Calculated properties

Ti3HfC2N2 [P4/mmm, tetragonal] | SevenNet-0 (machine-learned potential) | VRH shear modulus G: 143.3 GPa | polycrystalline Young's modulus (Hill): 360.4 GPa | c11: 491.9 GPa | c12: 110.9 GPa | c13: 114.6 GPa | c33: 566.9 GPa
MgScNi4 [F-43m] | MACE-MPA-0 (machine-learned potential) | VRH shear modulus G: 62.39 GPa | polycrystalline Young's modulus (Hill): 161.4 GPa | c11: 197.1 GPa | c12: 97.08 GPa | c44: 72.35 GPa | Voigt-Reuss-Hill Poisson ratio ν_VRH: 0.294
Ac4Se3SBr4 [I-42m] | PET-OMat-S (machine-learned potential) | VRH shear modulus G: 10.32 GPa | polycrystalline Young's modulus (Hill): 28.61 GPa | highest Gamma-point phonon wavenumber of the calculated cell: 219.6 1/cm | energy of mixing ΔE_mix (reference states: AcSBr and AcSeBr, both in space group P4/nmm): 3.976 meV per atom | Voigt-Reuss-Hill Poisson ratio ν_VRH: 0.387 | polycrystalline longitudinal sound velocity: 3.032 km/s
Al4In2AgLi5Se12 [I-4, tetragonal] | MACE-MPA-0 (machine-learned potential) | VRH shear modulus G: 17.17 GPa | polycrystalline Young's modulus (Hill): 44.28 GPa | c11: 48.53 GPa | c12: 23.43 GPa | c13: 30.47 GPa | c33: 52.15 GPa
pyrite-type PbO2 | DFT (PBEsol) | VRH shear modulus G: 59.31 GPa | polycrystalline Young's modulus (Hill): 157.3 GPa | c11: 215.3 GPa | c12: 118.2 GPa | c44: 67.78 GPa | Voigt-Reuss-Hill Poisson ratio ν_VRH: 0.326
Hg2Cd2MgS5 [R3m, rhombohedral] | PET-OMat-S (machine-learned potential) | VRH shear modulus G: 17.14 GPa | polycrystalline Young's modulus (Hill): 46.32 GPa | c11: 81.20 GPa | c12: 40.53 GPa | c13: 35.22 GPa | c33: 84.19 GPa
SnHfSr2O6 [C2/m, monoclinic] | DFT (PBEsol) | VRH shear modulus G: 80.42 GPa | polycrystalline Young's modulus (Hill): 206.9 GPa | Voigt-Reuss-Hill Poisson ratio ν_VRH: 0.286 | polycrystalline longitudinal sound velocity: 6.167 km/s | polycrystalline transverse sound velocity: 3.374 km/s
Ba2BN2Cl [R-3m] | DFT (PBEsol) | VRH shear modulus G: 11.60 GPa | polycrystalline Young's modulus (Hill): 32.03 GPa | c11: 73.20 GPa | c12: 39.08 GPa | c13: 31.50 GPa
NaKSe [F-43m, cubic] | PET-OMAD-S (machine-learned potential) | VRH shear modulus G: 6.87 GPa | polycrystalline Young's modulus (Hill): 18.51 GPa | highest Gamma-point phonon wavenumber of the calculated cell: 176.7 1/cm | energy of mixing ΔE_mix (reference states: Na2Se and K2Se, both in space group Fm-3m): 43.04 meV per atom | Voigt-Reuss-Hill Poisson ratio ν_VRH: 0.347 | polycrystalline longitudinal sound velocity: 3.453 km/s
PtZrS3Te [P3m1, trigonal] | rVV10 | VRH shear modulus G: 23.09 GPa | polycrystalline Young's modulus (Hill): 58.03 GPa | c11: 121.9 GPa | c12: 32.89 GPa | c13: 17.96 GPa | c33: 38.00 GPa
SrNbNO2 [P4mm] | PET-OMAD-S (machine-learned potential) | VRH shear modulus G: 59.08 GPa | polycrystalline Young's modulus (Hill): 149.1 GPa | c11: 288.7 GPa | c12: 99.88 GPa | c13: 87.77 GPa | c33: 76.53 GPa
CsBC [P-6m2] | DFT (PBEsol) (remark: doubtful) | VRH shear modulus G: 80.54 GPa | c12: 102.7 GPa | Voigt-Reuss-Hill Poisson ratio ν_VRH: 0.211 | polycrystalline longitudinal sound velocity: 6.099 km/s | polycrystalline transverse sound velocity: 3.692 km/s | θ_D from elastic constants: 497.2 K
Ni2LaSi2 [I4/mmm, tetragonal] | PET-OMAD-S (machine-learned potential) | VRH shear modulus G: 58.04 GPa | polycrystalline Young's modulus (Hill): 149.6 GPa | c11: 205.2 GPa | c12: 74.70 GPa | c13: 89.68 GPa | c33: 150.6 GPa
LaAg2GeSi [I4mm] | SevenNet-l3i5 (machine-learned potential) | VRH shear modulus G: 29.94 GPa | polycrystalline Young's modulus (Hill): 80.10 GPa | c11: 120.5 GPa | c12: 58.02 GPa | c13: 66.40 GPa | c33: 117.5 GPa
Rb4Sn3GeSb2Bi2 [Cm, monoclinic] | DFT (PBEsol) | VRH shear modulus G: 12.82 GPa | polycrystalline Young's modulus (Hill): 32.37 GPa | highest Gamma-point phonon wavenumber of the calculated cell: 187.2 1/cm | energy of mixing ΔE_mix (reference states: Rb2Sn2SbBi and Rb2Ge2SbBi, both in space group P3m1): 7.852 meV per atom | Voigt-Reuss-Hill Poisson ratio ν_VRH: 0.263 | polycrystalline longitudinal sound velocity: 2.752 km/s
BiMg2SbO6 [R-3, rhombohedral] | DFT (PBEsol) | VRH shear modulus G: 69.11 GPa | polycrystalline Young's modulus (Hill): 175.8 GPa | c11: 246.0 GPa | c12: 81.73 GPa | c13: 75.61 GPa
Sn3Ge2Si [Imm2, orthorhombic] | GFN1-xTB (tight binding) | VRH shear modulus G: 25.07 GPa | polycrystalline Young's modulus (Hill): 66.95 GPa | Voigt-Reuss-Hill Poisson ratio ν_VRH: 0.335 | estimated Vickers hardness (empirical correlation): 3.785 GPa | polycrystalline longitudinal sound velocity: 4.380 km/s | polycrystalline transverse sound velocity: 2.180 km/s
PtY2Ge [Amm2, orthorhombic] | PET-OMat-S (machine-learned potential) | VRH shear modulus G: 40.84 GPa | polycrystalline Young's modulus (Hill): 106.6 GPa | Voigt-Reuss-Hill Poisson ratio ν_VRH: 0.305 | polycrystalline longitudinal sound velocity: 4.234 km/s | polycrystalline transverse sound velocity: 2.243 km/s | θ_D from elastic constants: 263.3 K
RuKSe2 [R3m, rhombohedral] | PET-OMat-S (machine-learned potential) | VRH shear modulus G: 20.18 GPa | polycrystalline Young's modulus (Hill): 53.43 GPa | c11: 81.46 GPa | c12: 38.74 GPa | c13: 37.70 GPa | c33: 66.79 GPa
TlInPbBr2I2 [Cm] | PET-MAD-S 1.6 (machine-learned potential) | VRH shear modulus G: 5.61 GPa | polycrystalline Young's modulus (Hill): 14.94 GPa | highest Gamma-point phonon wavenumber of the calculated cell: 120.5 1/cm | energy of mixing ΔE_mix (reference states: In2PbBr2I2 and Tl2PbBr2I2, both in space group C2/m): 0.254 meV per atom | Voigt-Reuss-Hill Poisson ratio ν_VRH: 0.331 | polycrystalline longitudinal sound velocity: 1.974 km/s
Si3CO8 [P1, triclinic] | r2SCAN meta-GGA | VRH shear modulus G: 26.84 GPa | polycrystalline Young's modulus (Hill): 70.60 GPa | highest Gamma-point phonon wavenumber of the calculated cell: 1229 1/cm | energy of mixing ΔE_mix (reference states: SiO2 and CO2, both in space group P1): 45.02 meV per atom | Voigt-Reuss-Hill Poisson ratio ν_VRH: 0.315 | polycrystalline longitudinal sound velocity: 6.694 km/s
Ag2AuTi [I4/mmm, tetragonal] | PET-OMat-S (machine-learned potential) | VRH shear modulus G: 38.49 GPa | polycrystalline Young's modulus (Hill): 104.3 GPa | c11: 151.7 GPa | c12: 115.7 GPa | c13: 100.9 GPa | c33: 143.8 GPa
HfNa2SO6 [R-3, rhombohedral] | MACE-MPA-0 (machine-learned potential) | VRH shear modulus G: 85.49 GPa | polycrystalline Young's modulus (Hill): 220.2 GPa | c11: 298.2 GPa | c12: 126.5 GPa | c13: 107.7 GPa | c33: 279.5 GPa
ScAl2CNO [R-3m] | SevenNet-l3i5+D3(BJ) (machine-learned potential) | VRH shear modulus G: 113.3 GPa | polycrystalline Young's modulus (Hill): 280.7 GPa | c11: 331.4 GPa | c12: 110.4 GPa | c13: 102.0 GPa | c33: 324.5 GPa
Al2Se2Te [I41md, tetragonal] | DFT (PBEsol) | VRH shear modulus G: 16.71 GPa | polycrystalline Young's modulus (Hill): 40.65 GPa | c11: 55.41 GPa | c12: 10.64 GPa | c13: 11.19 GPa
Al4Ga3InSb8 [R3m, rhombohedral] | MACE-MPA-0 (machine-learned potential) | VRH shear modulus G: 23.85 GPa | polycrystalline Young's modulus (Hill): 61.61 GPa | c11: 86.62 GPa | c12: 32.86 GPa | c13: 27.62 GPa | c33: 94.02 GPa
MgCa2Te3 [P-3m1, trigonal] | SevenNet-0 (machine-learned potential) | VRH shear modulus G: 19.91 GPa | polycrystalline Young's modulus (Hill): 51.50 GPa | c11: 66.85 GPa | c12: 29.32 GPa | c13: 29.31 GPa | c33: 64.38 GPa
CuSr2 [Fm-3m, cubic] | MACE-MPA-0 (machine-learned potential) | VRH shear modulus G: 8.04 GPa | polycrystalline Young's modulus (Hill): 21.28 GPa | c11: 51.81 GPa | c12: 4.34 GPa | c44: 3.08 GPa | Voigt-Reuss-Hill Poisson ratio ν_VRH: 0.324
PbGe5 [Imm2, orthorhombic] | SevenNet-0 (machine-learned potential) | VRH shear modulus G: 10.91 GPa | polycrystalline Young's modulus (Hill): 30.22 GPa | Voigt-Reuss-Hill Poisson ratio ν_VRH: 0.385 | polycrystalline longitudinal sound velocity: 3.178 km/s | polycrystalline transverse sound velocity: 1.373 km/s | θ_D from elastic constants: 153.4 K
RhRb3H6 [Fm-3m, cubic] | PET-OMat-S (machine-learned potential) | VRH shear modulus G: 12.78 GPa | polycrystalline Young's modulus (Hill): 31.88 GPa | c11: 43.98 GPa | c12: 9.56 GPa | c44: 10.45 GPa | Voigt-Reuss-Hill Poisson ratio ν_VRH: 0.247
HfKCsF6 [P312, trigonal] | DFT (PBEsol) | VRH shear modulus G: 6.82 GPa | polycrystalline Young's modulus (Hill): 17.94 GPa | c11: 34.51 GPa | c12: 21.09 GPa | c13: 10.34 GPa
VAl3O4Cl4 [Fmm2, orthorhombic] | HSE06+D3(BJ) | VRH shear modulus G: 38.23 GPa | polycrystalline Young's modulus (Hill): 92.85 GPa | highest spin moment of any atom: 1.616 μB | Voigt-Reuss-Hill Poisson ratio ν_VRH: 0.214